First-principles data

Compound, Space group, System, Theory, Remark, Defect formation energy [eV]
GaAlNAs, P3m1, "neutral N-site vacancy, vs. pure elements, 36 atoms/cell", r2SCAN+D3(BJ), doubtful: it includes the strain energy of another functional's geometry, 2.0
Hf4C3N, Pm-3m, "neutral Hf vacancy (next to 4 C and 2 N), 32-atom cell, from the pure elements", SevenNet-l3i5 (machine-learned potential), -, 7.0
lithium copper sulfide Li2CuS2, P-4m2, "neutral S-site vacancy, -1.5% biaxial strain in the (001) plane of the ordered structure, 30-atom supercell, referenced to the pure elements", SevenNet-l3i5 (machine-learned potential), -, 0.3
tantalum niobium nitride Ta4NbN5, P-6m2, "neutral N-site vacancy (site 3 of 3), vs. pure elements, 40 atoms/cell", PET-OMAD-S (machine-learned potential), -, 4.2
WMoSTe3, P3m1, "neutral S-on-Te antisite (site 1 of 3), +2.4% biaxial strain in the (0001) plane of the ordered structure, 24-atom supercell, referenced to the pure elements", rev-vdW-DF2, -, -1.2
magnesium zinc oxide MgZn3O4, P3m1, "neutral Zn-site vacancy (site 1 of 3), vs. pure elements, 32 atoms/cell", MACE-MPA-0+D3(BJ) (machine-learned potential), -, 4.7
β-trisilicon tetranitride, -, "neutral N-site vacancy (site 1 of 2), nitrogen-rich, 28 atoms/cell", vdW-DF, doubtful: it includes the strain energy of another functional's geometry, 5.8
ST12 germanium, -, "neutral lattice vacancy (site 1 of 2), vs. pure elements, 24 atoms/cell", PBEsol, doubtful: it includes the strain energy of another functional's geometry, 2.1
magnesium cadmium zinc sulfide MgCdZn2S4, P3m1, "neutral S-site vacancy (next to 1 Cd and 3 Zn), vs. pure elements, 32 atoms/cell", MACE-MPA-0 (machine-learned potential), -, 3.2
In3GaP4, P1, "neutral P vacancy (site 2 of 4), 32-atom cell, from the pure elements", PBE+D3(BJ), doubtful: it includes the strain energy of another functional's geometry, 2.3
PtPd2NiSi4, Pm, "neutral Pd-on-Pt antisite (site 2 of 2), 32-atom cell, from the pure elements", vdW-DF2, doubtful: it includes the strain energy of another functional's geometry, 0.3
fcc copper, -, "neutral Cu interstitial, vs. pure elements, 27 atoms/cell", MACE-MPA-0 (machine-learned potential), -, 4.0
BeNi3Al2, Cmmm, "neutral Be-on-Ni antisite (12-fold site), 24-atom cell, from the pure elements", PBE, -, 1.1
Co3Ni3P4, Pmm2, "neutral Ni vacancy (11-fold site), 30-atom cell, from the pure elements", PBE, -, 1.2
WMoGe2Si2, Cmmm, "neutral W-site vacancy, vs. pure elements, 36 atoms/cell", PET-MAD-S 1.6 (machine-learned potential), -, 2.6
Ga4AsN3, P-43m, "neutral As-site vacancy, vs. pure elements, 32 atoms/cell", MACE-MPA-0 (machine-learned potential), -, 0.3